formula	case	theory	remark	vertical photoluminescence energy for hole capture at charge +3 [eV]	vertical optical ionization energy, hole to the valence band, initial charge state +4 [eV]
monoclinic hafnium(IV) oxide	interstitial Ir, μ_tot(q = +4) = 1 μB, μ_tot(q = +3) = 0 μB	HISS	an unsure charge correction; the host also self-traps holes; such values missed their lab check	0.28	2.15